Task: estimate the ωB97M-V/SMD//B3LYP-D4 result for the second transition state in the aqueous cleavage of the Si-Si bond of SiH3-SiH3 (a cluster model of silicon) by HF (4 further explicit waters, etchant at 1 mol/L, associative path; at this point: Si-Si breaks and H transfer) (remark: a structure keeps a stray imaginary mode).
Answer: Si-Si Wiberg bond order (bond to the leaving group) 0.16, intrinsic atomic orbital charge on the central Si 1.01 e and intrinsic atomic orbital charge on the leaving Si -0.11 e

Q: What does ωB97M-V/SMD//B3LYP-D4 give for the second transition state in the aqueous cleavage of the Si-Si bond of SiF3-SiF3 (a cluster model of silicon) by F⁻ (3 further explicit waters, etchant at 1 mol/L, associative path; at this point: Si-F forms and 3 H transfers)?
A: The Si-Si Wiberg bond order (bond to the leaving group) is 0.78, the intrinsic atomic orbital charge on the central Si is 1.62 e, the intrinsic atomic orbital charge on the leaving Si is 1.51 e and the Si-F Wiberg bond order (forming bond) is 0.17.

Task: estimate the ωB97M-V/SMD//B3LYP-D4 result for the intermediate in the aqueous oxidation of the Si-Si bond of Si(OH)3-SiH2CH3 (a cluster model of carbon-doped silicon) by HO2⁻ (3 further explicit waters, etchant at 1 mol/L, multistep oxidation; at this point: adduct).
Answer: Si-Si Wiberg bond order (bond to the leaving group) 0.83, intrinsic atomic orbital charge on the central Si 1.51 e and intrinsic atomic orbital charge on the leaving Si 0.51 e

Q: What does ωB97M-V/SMD//B3LYP-D4 give for TS2 for the aqueous H2O2 oxidation of the Si-Si bond in the SiH2(SiH3)-SiH3 silicon cluster (4 further explicit waters, etchant at 1 mol/L, multistep oxidation; at this point: Si-O forms, Si-Si breaks and O-O breaks)?
A: The Si-Si Wiberg bond order (bond to the leaving group) is 0.81, the intrinsic atomic orbital charge on the central Si is 0.15 e, the intrinsic atomic orbital charge on the leaving Si is 0.60 e and the Si-O Wiberg bond order (forming bond) is 0.12.

Task: estimate the ωB97M-V/SMD//B3LYP-D4 result for the first transition state in the aqueous oxidation of the Si-Si bond of Si(OH)3-Si(SiH3)2GeH3 (a cluster model of SiGe) by peracetic acid (3 further explicit waters, etchant at 1 mol/L, multistep oxidation; at this point: Si-O forms and H transfer).
Answer: Si-Si Wiberg bond order (bond to the leaving group) 0.84, intrinsic atomic orbital charge on the central Si 1.56 e, intrinsic atomic orbital charge on the leaving Si -0.23 e and Si-O Wiberg bond order (forming bond) 0.23

Task: estimate the ωB97M-V/SMD//B3LYP-D4 result for Int2 of Si-Si bond breaking in SiF3-SiH3 by NH2O⁻ in aqueous solution (cluster model of silicon) (3 further explicit waters, etchant at 1 mol/L, associative path; at this point: adduct).
Answer: Si-Si Wiberg bond order (bond to the leaving group) 0.82, intrinsic atomic orbital charge on the central Si 1.61 e and intrinsic atomic orbital charge on the leaving Si 0.21 e

Q: What does ωB97M-V/SMD//B3LYP-D4 give for the third transition state in the aqueous oxidation of the Si-Si bond of Si(SiH3)F2-SiH3 (a cluster model of silicon) by HO2⁻ (6 further explicit waters, etchant at 1 mol/L, multistep oxidation; at this point: Si-O forms, Si-Si breaks, O-O breaks and H transfer)?
A: The Si-Si Wiberg bond order (bond to the leaving group) is 0.64, the intrinsic atomic orbital charge on the central Si is 1.33 e and the intrinsic atomic orbital charge on the leaving Si is 0.25 e.

Task: estimate the ωB97M-V/SMD//B3LYP-D4 result for the first saddle point for oxidation of the Si-Si bond of Si(SiH3)F2-SiH3, a cluster model of silicon, by the HO2⁻ anion in water (2 further explicit waters, etchant at 1 mol/L, multistep oxidation; at this point: Si-O forms).
Answer: Si-Si Wiberg bond order (bond to the leaving group) 0.90, intrinsic atomic orbital charge on the central Si 1.18 e, intrinsic atomic orbital charge on the leaving Si 0.30 e and Si-O Wiberg bond order (forming bond) 0.13